gaseous Zn(tBu)2⁺ (doublet, cation of: bis(tert-butyl)zinc) was studied in ωB97X-D3(BJ), where its ZPE equals 6.544 eV.